At the PET-OMat-S (machine-learned potential) level, Fe₆GaGe (Amm2) shows a Fe₃Ge–Fe₃Ga mixing energy (P63/mmc endmembers as reference) of -3.033 meV atom⁻¹.